Calculated properties

We ran SevenNet-0 (machine-learned potential) on the (112̄0) face of InNbHfC (P3̄m1) (d_slab = 4.8 Å) and found that its γ_surf is 1.81 J/m2.
We ran PET-OMat-S (machine-learned potential) on the (1 0 0) face of TcCs₂Br₄I₂ (I4/mmm) (d_slab = 7.8 Å) and found that its γ_surf is 0.05 J/m2.
We ran DFT-PBEsol on the (0 1 0) face of Cu₅Sb (C2/m) (d_slab = 3.7 Å) and found that its γ_surf is 1.28 J/m2.
We ran SG4 on the (0 0 1) face of indium diiodide (Pnna) (d_slab = 16.6 Å) (remark: doubtful: it includes the strain energy of another functional's geometry) and found that its γ_surf is 0.00 J/m2.
We ran rSCAN on the (112̄0) face of B₄P₃As (P3m1) (d_slab = 8.1 Å) (remark: doubtful: it includes the strain energy of another functional's geometry) and found that its γ_surf is 1.58 J/m2.
When the (1 0 0) face of LaSrSi₄ (I4̄m2) (d_slab = 4.4 Å) is calculated with DFT-r2SCAN, the γ_surf is 1.04 J/m2.
When the (11-20) surface of YbZn2As2 (P-3m1) (4.1 Å film) is calculated with r²SCAN+SOC (remark: doubtful: it includes the strain energy of another functional's geometry), the γ_surf is 0.74 J/m2.
We ran PET-OMAD-S+D3(BJ) (machine-learned potential) on the (1 1 0) face of Al₂GeSe (I4̄2d) (d_slab = 6.1 Å) and found that its γ_surf is 0.91 J/m2.
When the (112̄0) face of TlAsTe₂ (R3m) (d_slab = 10.4 Å) is calculated with DFT-HSE06, the γ_surf is 0.13 J/m2.
We ran DFT-r2SCAN on the (11-20) surface of BaCaIrGa (R3m) (6.5 Å film) and found that its γ_surf is 0.70 J/m2.
When the (010) surface of Rb2AgCl7 (C2/m) (6.9 Å film) is calculated with DFT-HSE06, the γ_surf is 0.09 J/m2.
We ran DFT (LDA) on the (112̄0) face of cesium hexafluoroplatinate(IV) (P3̄m1) (d_slab = 12.4 Å) and found that its γ_surf is 0.47 J/m2.
When the (1 1 0) face of NiPtCo₄ (Pmm2) (d_slab = 8.2 Å) is calculated with DFT-HSE06 (remark: doubtful: it includes the strain energy of another functional's geometry), the γ_surf is 1.59 J/m2.
We ran PET-OMAD-S+D3(BJ) (machine-learned potential) on the (0 1 0) face of Cd₂Mg₂STe₃ (Cm) (d_slab = 4.4 Å) and found that its γ_surf is 0.49 J/m2.
When the (110) surface of TiTaCo2 (P4/mmm) (6.0 Å film) is calculated with DFT-PBEsol, the γ_surf is 2.45 J/m2.
When the (112̄0) face of Ga₃B₂P₃Sb₂ (R3m) (d_slab = 5.6 Å) is calculated with DFT-HSE06 (remark: doubtful: it includes the strain energy of another functional's geometry), the γ_surf is 0.55 J/m2.